Computed values

Q: What does PET-OMat-S (machine-learned potential) give for ordered Mg0.75Cd0.25O in Cmmm, no. 65?
A: The lowest ω_opt(Γ) (< 0 if imaginary) is 143.9 cm-1, the isotropic average of the lattice thermal conductivity tensor at 300 K is 6.275 W/(m K) and the isotopically pure lattice thermal conductivity κ_pure at 300 K, averaged over x, y and z is 6.396 W/(m K).